Calculated properties

NaSbF6 (Fm-3m), +3% uniaxial strain along [111], other dimensions held / r2SCAN (remark: doubtful) / hole eff. mass (directional harmonic avg.) 5.193 mₑ
LiF (Fm-3m, cubic), +1.5% strain along the [001] axis, no transverse cell relaxation / GW (G₀W₀@PBE) / calculated smallest direct gap 13.35 eV; vs experimental value: unstrained LiF (Fm-3m): band gap = 13.7 eV (single crystal, direct)